Calculated properties

DFT-r2SCAN predicts that pyrochlore Pr2Hf2O7 has a bulk modulus of 180 GPa. DFT-r2SCAN gives Mg2Rh intermetallic (I4/mmm) a bulk modulus of 72 GPa. r2SCAN+U gives the rubidium chromium fluoride RbCrF4 (C2/c) a bulk modulus of 42 GPa. DFT-r2SCAN predicts that La4FeSi5O18 (Pm) has a bulk modulus of 61 GPa. DFT-r2SCAN gives Al2SiO5 (Cmcm) a bulk modulus of 237 GPa. As measured, Al2SiO5 (sillimanite, Pnma) has a bulk modulus of 175.1 GPa (single crystal, Voigt average of single-crystal stiffnesses, Brillouin scattering). DFT-r2SCAN gives SmCuAl (P-62m) a bulk modulus of 81 GPa. r2SCAN+rVV10 predicts that KGaH4P4O14 (P-1) has a bulk modulus of 43 GPa. r2SCAN+rVV10 gives InGeSe (R-3m) a bulk modulus of 35 GPa. DFT-r2SCAN gives RuNb7Si8O32 (I-42m) a bulk modulus of 213 GPa. DFT-r2SCAN gives La6Ir3Pt intermetallic (P2_1/m) a bulk modulus of 57 GPa. r2SCAN+rVV10 predicts that C2ONSF (Pca2_1) has a bulk modulus of 11 GPa. r2SCAN+rVV10 predicts that Sc5GaTe4 (Cmcm) has a bulk modulus of 67 GPa. DFT-r2SCAN predicts that Ag5TlIn7 intermetallic (Imm2) has a bulk modulus of 60 GPa. DFT-r2SCAN predicts that Li4Sc2O5 (R3m) has a bulk modulus of 106 GPa. DFT-r2SCAN gives NaPd2Ag intermetallic (I4/mmm) a bulk modulus of 95 GPa. DFT-r2SCAN gives ScRu2 intermetallic (P6_3/mmc) a bulk modulus of 205 GPa.